DFT results

amorphous Al50La36Ta14 oxide by a learned potential => density (d) 5.221 g/cm3, atomic density 72.15 atoms/nm³, average coordination number of the cations 5.58
amorphous aluminum magnesium silicon oxide (Mg/(Al+Mg+Si) = 0.23, Si/(Al+Mg+Si) = 0.11) by DFT-HSE06 (remark: a learned potential made the glass) => calculated bandgap energy with band tails included 5.11 eV
amorphous tin aluminum germanium oxide (Al/(Sn+Al+Ge) = 0.36, Ge/(Sn+Al+Ge) = 0.09) by r2SCAN+rVV10 (remark: a learned potential made the glass) => mass per unit volume 5.449 g/cm3, Young's modulus 143 GPa, average coordination number of the cations 5.39, average bond length d_avg 1.974 Å, ΔE_form -2.20 eV/atom
amorphous indium tin silicon oxide (Sn/(In+Sn+Si) = 0.4, Si/(In+Sn+Si) = 0.06) by DFT-r2SCAN (remark: a learned potential made the glass) => ε(0) 14.5
amorphous Se-Ge (18 at.% Ge, balance Se) by DFT-r2SCAN (remark: a learned potential made the glass) => ε(0) 7.65
amorphous S-Ge (48 at.% Ge, balance S) by r2SCAN+rVV10 (remark: a learned potential made the glass) => mass per unit volume 3.570 g/cm3, Young's modulus 32.1 GPa, average coordination number 2.93, average bond length d_avg 2.347 Å, ΔE_form -0.182 eV/atom
amorphous aluminum lanthanum silicon hafnium oxide (La/(Al+La+Si+Hf) = 0.28, Si/(Al+La+Si+Hf) = 0.26, Hf/(Al+La+Si+Hf) = 0.12) by DFT-r2SCAN (remark: a learned potential made the glass) => ε(0) 12.1
amorphous silicon aluminum phosphorus oxide (Al/(Si+Al+P) = 0.29, P/(Si+Al+P) = 0.23) by DFT-r2SCAN (remark: a learned potential made the glass) => ε(0) 4.19
amorphous Se-Ge-Sn (21 at.% Ge and 12 at.% Sn, balance Se) by DFT-r2SCAN (remark: a learned potential made the glass) => ε(0) 10.2
amorphous SiBCaON (30.3 at.% Si, 5.2 at.% B, 1.9 at.% Ca, 46.9 at.% O and 15.6 at.% N) by r2SCAN+rVV10 (remark: a learned potential made the glass) => mass per unit volume 2.404 g/cm3, Young's modulus 88.1 GPa, average coordination number of the cations 3.88, average bond length d_avg 1.686 Å, ΔE_form -2.38 eV/atom
amorphous tantalum hafnium scandium oxide (Ta0.8Hf0.13Sc0.07O2.365) by r2SCAN+rVV10 (remark: a learned potential made the glass) => mass per unit volume 7.534 g/cm3, Young's modulus 90.9 GPa, average coordination number of the cations 5.74, average bond length d_avg 1.990 Å, ΔE_form -3.14 eV/atom
amorphous zinc gallium silicon oxide (Ga/(Zn+Ga+Si) = 0.4, Si/(Zn+Ga+Si) = 0.13) by DFT-r2SCAN (remark: a learned potential made the glass) => ε(0) 10.6
amorphous Se-Ge-As (37 at.% Ge and 17 at.% As, balance Se) by a learned potential => density (d) 4.536 g/cm3, atomic density 35.97 atoms/nm³, average coordination number 2.927
amorphous Te-Ge-S (32 at.% Ge and 16 at.% S, balance Te) by r2SCAN with HSE06's shift (remark: a learned potential made the glass) => optical constant n at 1550 nm 3.828
amorphous Fe61Y21Si18 by DFT-r2SCAN (remark: a learned potential made the glass) => mass per unit volume 5.976 g/cm3, average coordination number 11.8, average bond length d_avg 2.795 Å, ΔE_form -0.105 eV/atom
amorphous IGTO (Sn:In:Ga = 63:24:13) by r2SCAN with HSE06's shift (remark: a learned potential made the glass) => calculated Tauc bandgap E_g 2.29 eV, optical constant n at 633 nm 2.070
amorphous Y55Hf45 oxide by r2SCAN with HSE06's shift (remark: a learned potential made the glass) => calculated Tauc bandgap E_g 5.37 eV, optical constant n at 633 nm 2.034
amorphous zirconium lanthanum aluminum silicon oxide (La/(Zr+La+Al+Si) = 0.31, Al/(Zr+La+Al+Si) = 0.25, Si/(Zr+La+Al+Si) = 0.07) by r2SCAN with HSE06's shift (remark: a learned potential made the glass) => calculated Tauc bandgap E_g 5.36 eV, optical constant n at 633 nm 1.991
amorphous In53Ge28Ga19 oxide by r2SCAN with HSE06's shift (remark: a learned potential made the glass) => optical constant n at 633 nm 1.978
amorphous hafnium strontium tantalum oxide (Sr/(Hf+Sr+Ta) = 0.31, Ta/(Hf+Sr+Ta) = 0.11) by r2SCAN with HSE06's shift (remark: a learned potential made the glass) => calculated Tauc bandgap E_g 5.47 eV, optical constant n at 633 nm 1.977
amorphous AlHfZrYON (26.5 at.% Al, 6.3 at.% Hf, 6.3 at.% Zr, 2.9 at.% Y, 34.7 at.% O and 23.2 at.% N) by DFT-r2SCAN (remark: a learned potential made the glass) => ε(0) 15.0
amorphous SiBON (33.7 at.% Si, 3.3 at.% B, 44.1 at.% O and 18.9 at.% N) by r2SCAN with HSE06's shift (remark: a learned potential made the glass) => calculated Tauc bandgap E_g 5.93 eV, optical constant n at 633 nm 1.635
amorphous Ta91Te9 oxide by DFT-r2SCAN (remark: a learned potential made the glass) => ε(0) 18.4
amorphous Sb38As24Se33S5 by r2SCAN with HSE06's shift (remark: a learned potential made the glass) => optical constant n at 1550 nm 3.837
amorphous HfAlYSiON (16 at.% Hf, 11.6 at.% Al, 6.8 at.% Y, 5.6 at.% Si, 37.7 at.% O and 22.2 at.% N) by r2SCAN with HSE06's shift (remark: a learned potential made the glass) => calculated Tauc bandgap E_g 3.88 eV, optical constant n at 633 nm 2.111
amorphous Zr-Ti-O (cation ratio Zr:Ti = 95:5) by r2SCAN+rVV10 (remark: a learned potential made the glass) => mass per unit volume 5.604 g/cm3, Young's modulus 149 GPa, average coordination number of the cations 6.77, average bond length d_avg 2.139 Å, ΔE_form -3.66 eV/atom
amorphous LaSiAlON (18.5 at.% La, 16.4 at.% Si, 6.2 at.% Al, 37.1 at.% O and 21.8 at.% N) by a learned potential => density (d) 4.721 g/cm3, atomic density 69.43 atoms/nm³, average coordination number of the cations 5.382
amorphous Hf27Al26Ti24Si23 oxide by DFT-r2SCAN (remark: a learned potential made the glass) => ε(0) 12.7
amorphous YON (40.8 at.% Y, 55 at.% O and 4.1 at.% N) by r2SCAN with HSE06's shift (remark: a learned potential made the glass) => calculated Tauc bandgap E_g 3.54 eV, optical constant n at 633 nm 2.038
amorphous HfAlON (27 at.% Hf, 11.6 at.% Al, 41.8 at.% O and 19.7 at.% N) by DFT-r2SCAN (remark: a learned potential made the glass) => ε(0) 18.6
amorphous tin gallium zinc oxide (Ga/(Sn+Ga+Zn) = 0.32, Zn/(Sn+Ga+Zn) = 0.11) by DFT-r2SCAN (remark: a learned potential made the glass) => ε(0) 14.0
amorphous IGZO (Zn:In:Ga = 57:25:18) by DFT-r2SCAN (remark: a learned potential made the glass) => ε(0) 14.3